[DFT (PBEsol)] Li4IrO4 in #12 (remark: not the ground state): E_form = -1.4 eV atom⁻¹
[HISS+SOC] Hf2CoZnGe2 in #156: volume = 16 A^3/atom
[vdW-DF-cx] Ti3MoCu2 in #164: calculated VBM–CBM gap = 0.0 eV
[r²SCAN+SOC] NbPt in P4/mmm: volume = 16 A^3/atom
[HSE06 hybrid DFT] KS8 in I-4m2: volume = 31 A^3/atom
[DFT (PBEsol)] Y3CuAl3Ge2 in #189: E_form = -0.7 eV atom⁻¹
[r²SCAN+SOC] TiIrGe in #187, -1.5% strain applied along the [0001] axis: DOS within ~0.2 eV of EF = 0.599 states/eV per atom, Fermi velocity averaged over the Fermi surface = 4.595 10⁵ m/s, E(ε) − E(0) = 3.567 meV per atom, stress along the uniaxial loading direction (positive for tension) = -5.289 GPa
[r2SCAN meta-GGA] Mg2BeHgZn2Te4S2 in #1: low-frequency dielectric constant = 11
[DFT-LDA] ordered Hf0.75Ti0.25P in #156: volume = 17 A^3/atom
[DFT (PBEsol)] Cd2In3AlO8 in #166 (remark: doubtful): low-frequency dielectric constant = 11
[DFT (PBEsol)] BaBSe3 in P1, on the lattice of BaBS3: lowest zone-center optical phonon frequency (negative if imaginary) = 54.50 cm-1
[DFT (PBEsol)] TiNbPt6 in #123: C33 = 387.3 GPa, C44 = 127.5 GPa, ν (Hill average) = 0.324, polycrystalline longitudinal elastic wave velocity vl = 4.818 km s⁻¹, transverse wave speed cT in a polycrystalline solid = 2.460 km s⁻¹, Debye temperature (elastic) = 331.7 K
[PET-OMat-S (machine-learned potential)] B2NP in #115, (001)-plane biaxial strain: +0.8%: volume = 9 A^3/atom
[PBEsol0+SOC] In3Ga2P3Sb2 in #160, +1% strain applied along the [1-100] axis: E(ε) − E(0) = 1.036 meV per atom, stress along the uniaxial loading direction (positive for tension) = 1.158 GPa
[HSE06+D3(BJ)] BSeF in #156: calculated VBM–CBM gap = 4.1 eV
[SOGGA11] Ti3S3Se2Te in R3: DOS within ~0.2 eV of EF = 0.323 states/eV per atom
[DFT (PBEsol)] Y4Au3Cd in #123: DOS within ~0.2 eV of EF = 0.694 states/eV per atom, G_VRH = 32.80 GPa, VRH Young's modulus = 87.08 GPa, C11 = 122.3 GPa, C12 = 68.52 GPa, C13 = 66.84 GPa
[r2SCAN meta-GGA] Fr2CsAuF6 in #225: DOS within ~0.2 eV of EF = 0.970 states/eV per atom
[r2SCAN meta-GGA] VTaSi in #129: volume = 15 A^3/atom
[DFT (PBEsol)] Cu2ZnHfSe4 in #82: bulk modulus K = 70 GPa
[PBEsol+DMFT] Hf2CoN in Cmcm, -2.4% uniaxial strain along [010]: largest persistent d-electron local moment in the paramagnet = 0.316 Bohr magnetons, largest instantaneous d-shell moment m_inst = 1.448 Bohr magnetons, quasi-particle mass in units of the bare band mass = 1.356
[HSE06 hybrid DFT] NaGeO6I in #149, (0001)-plane biaxial strain: -2%: volume = 12 A^3/atom
[DFT-LDA] MoVSe4 in #187 (remark: doubtful): volume = 19 A^3/atom
[GAM] Ga3AlAs3Sb in #160 (remark: without LO-TO splitting): maximum zone-center phonon frequency (no LO-TO splitting) = 313 cm-1
[DFT (PBEsol)] Pt2Ni2Cu3Ru in #69: E_form = 0.0 eV atom⁻¹
[r2SCAN meta-GGA] sphalerite ZnTe: highest Γ-point phonon frequency of the simulation cell = 180.1 cm-1
[MACE-MPA-0 (machine-learned potential)] PdCu6Ge in #187: E_form = 0.0 eV atom⁻¹
[OFR2] YZrSb in #129: DOS within ~0.2 eV of EF = 0.886 states/eV per atom
[rVV10] SiBr3 in R-3: calculated minimum vertical band gap = 3.757 eV
[DFT (PBEsol)] scheelite-type YVO4, (100)-plane biaxial strain: -1%: E(ε) − E(0) = 1.585 meV per atom, half-trace of the in-plane stress tensor (compression negative) = -2.184 GPa
[HSE06 hybrid DFT] ZnTl2SnP4 in #121: E_form = 0.0 eV atom⁻¹
[SG4] CsCaI3 in #63 (remark: doubtful: it includes the strain energy of another functional's geometry): E_form = -1.7 eV atom⁻¹